DFT results

the reaction Nb(CH3)3Cl2* → Nb(CH2)(CH3)2Cl2* + H* on Si-terminated NbSi2(10-12); rev-vdW-DF2 (remark: this method puts whole depositions too far uphill; a bond is so stretched that an adsorbate may be little more than its pieces); reaction energy relative to isolated adsorbed species, without coadsorbate interactions: -0.79 eV
Si3N4 (amorphous, 4.3 NH2 + 4.3 NH per nm²), reacted butanal (inserted into a surface Si-N bond), adsorbed at an areal density of 0.86/nm²; r2SCAN on r2SCAN+rVV10 geometries (remark: one small patch, and a learned potential made the glass; the surface is metastable, as it has a lower form; other products may be lower); ΔE_vac (adsorbate-covered minus adsorbate-free surface): 0.18 eV
amorphous InGaZnO_x (In/Ga/Zn molar ratio 2/2/1), O atom (bonded to 3 In and 1 Zn; 3.79 Å from the defect) at interstitial H (charge -1; as a hydroxyl; nearest metals In at 2.6 Å, Ga at 2.7 Å, In at 2.8 Å, In at 2.9 Å and In at 2.9 Å); DFT-r2SCAN (remark: not checked against measurements; a learned potential made the glass; the structure isn't a minimum in HSE06; metals trap two of the electrons, and in HSE06 such forms are almost never as stable as charge +1; includes a lasting rearrangement of the glass; without the cell's charged background, about 0.2 eV higher per unit of positive charge; with the core hole its sign may differ); O 1s XPS binding energy shift (initial-state approximation) referenced to the mean of all O sites in the defect-free film: 0.09 eV; change in the atom's initial-state O 1s binding energy on introducing the defect: 0.03 eV
TaH2 + H channel of gas-phase TaH3 dissociation; CCSD(T)//ωB97X-D3(BJ) (remark: not checked against measurements; a ground state's spin is unsure); BDE at 0 K: 3.20 eV
WSi2 in I4/mmm, free-standing 0.46 nm diameter [100] nanowire, 4 atoms per repeat, as W2Si2, 300 K, current along the wire; DFT-r2SCAN (remark: not checked against measurements; the relaxation wasn't fully converged; magnetic here, unlike the bulk, perhaps spuriously; functionals differ widely on its moments); ballistic conductance: 2.01 G₀; G_ballistic/A: 0.930 ×10¹⁵ S/m²; bulk-normalized ballistic conductance per area: 7.22; CRTA conductivity divided by the bulk value at identical τ: 10.3; percentage of ballistic conductance carried by majority-spin electrons: 25 %
Zn/Si co-doped rocksalt AlN with 12.5% Zn and 12.5% Si on the cation sites, fully relaxed, single Al36Zn6Si6N48 SQS; r2SCAN+rVV10 (remark: not checked against measurements); lattice parameter a: 4.051 Å
the reaction CHCCHCHCCH* → CHCCHCHC* + CH* on W(110); harmonic transition-state theory on optB88-vdW//rev-vdW-DF2 (remark: the same calculation in rev-vdW-DF2 missed its lab check on barriers); log10 of the forward rate coefficient in s⁻¹ at 200 °C: 2.4; log10 of the forward rate coefficient in s⁻¹ at 300 °C: 4.3; log10 of the forward rate coefficient in s⁻¹ at 400 °C: 5.7; log₁₀(k_−1/s⁻¹), reverse step, per site with θ = 1 for each reacting adsorbate, T = 300 °C: 3.3; log₁₀ of the surface reaction probability per collision from the gas phase at 300 °C: 0.0
Si(100)-(2×1), with one H on each dimer atom, reaction Si-H* + AlMe2(OiPr) → Si-AlMe(OiPr)* + CH4 (ligand exchange on a hydrogen-ended surface), 1.18 nm² cell; r2SCAN+rVV10; zero-point energy correction to the activation energy from the adsorbed state: -0.03 eV; zero-point correction to ETS, with the separated reactants as the zero of energy: -0.01 eV; zero-point vibrational energy (ZPVE) correction to the adsorption energy of the reactant before it reacts: 0.02 eV; zero-point vibrational contribution to the energy of reaction, from isolated reactants to isolated products: 0.07 eV